Calculated properties

Q: What does r2SCAN+rVV10 give for bis(acetylacetonato)dioxomolybdenum adsorbed on a full inhibitor layer of acetic acid (bound by AcOH → C2H3O* + O* + ½ H2; 3.9 per nm²) on Mo(110) (clean surface) (1.54 nm² cell) (remark: not checked against measurements)?
A: The adsorption energy for molecular (undissociated) adsorption, negative if favourable is -3.22 eV.

Task: estimate the optB88-vdW//r2SCAN+rVV10 result for HfI4 adsorbed on a full inhibitor layer of trimethoxy(propyl)silane (bound by Si(nPr)(OMe)3 → SiC5H13O2* + CH2O* + ½ H2; 2.0 per nm²), less one molecule per cell, on bare W(110) (1.48 nm² cell) (remark: not checked against measurements; its electronic state is in doubt; the reference layer relaxed to a lower form).
Answer: adsorption energy for molecular (undissociated) adsorption, negative if favourable -3.97 eV

Task: estimate the optB88-vdW//r2SCAN+rVV10 result for tetrakis(ethylmethylamido)hafnium adsorbed on a full inhibitor layer of pyridine (bound by pyridine → C5H4N* + ½ H2; 4.7 per nm²) on bare Cu(111) (1.48 nm² cell) (remark: not checked against measurements).
Answer: adsorption energy for molecular (undissociated) adsorption, negative if favourable -0.95 eV

Q: What does RPBE//r2SCAN+rVV10 give for H2O adsorbed on a full inhibitor layer of butanal (bound by butanal → C4H7O* + ½ H2; 3.8 per nm²) on Ru(0001) (clean surface) (1.57 nm² cell) (remark: r2SCAN+rVV10 missed its lab check on layers' densities and losses; includes a rearrangement of the surface)?
A: The adsorption energy for molecular (undissociated) adsorption, negative if favourable is 0.45 eV.

Q: What does optB88-vdW//r2SCAN+rVV10 give for tricarbonyl(trimethylenemethane)ruthenium adsorbed on a full inhibitor layer of HCOOH (bound by HCOOH + OH* → CHO2* + H2O; 1.4 per nm²), less one molecule per cell, on methylated amorphous SiO₂ with 2.8 Si-CH₃/nm² and 1.4 OH/nm² (model of SiOCH) (1.45 nm² cell) (remark: not checked against measurements; one patch of a glass that a learned potential made; the slab may have a lower form)?
A: The adsorption energy for molecular (undissociated) adsorption, negative if favourable is -0.67 eV.

Q: What does HSE06-D3(BJ)//r2SCAN+rVV10 give for MoCl5 adsorbed on a full inhibitor layer of butylsilane (bound by SiH3(nBu) + H* → SiC4H11* + H2; 2.7 per nm²) on a-Al₂O₃ with an OH site density of 7.2 sites/nm² (1.11 nm² cell) (remark: not checked against measurements; one patch of a glass that a learned potential made; the slab has a lower form)?
A: The adsorption energy for molecular (undissociated) adsorption, negative if favourable is -1.27 eV.

Q: What does optB88-vdW//r2SCAN+rVV10 give for tetrakis(dimethylamido)hafnium adsorbed on a full inhibitor layer of 3-hexyne (bound by hexyne → C6H9* + H*; 2.6 per nm²), less one molecule per cell, on pristine C54-TiSi₂(001) (1.57 nm² cell) (remark: not checked against measurements; the slab has a lower form)?
A: The adsorption energy for molecular (undissociated) adsorption, negative if favourable is -1.89 eV.

Task: estimate the rev-vdW-DF2//r2SCAN+rVV10 result for (cyclopentadienyl)trimethoxohafnium adsorbed on clean (100) surface of TiN (1.16 nm² cell) (remark: not checked against measurements; crowded by its periodic images).
Answer: adsorption energy for molecular (undissociated) adsorption, negative if favourable -2.88 eV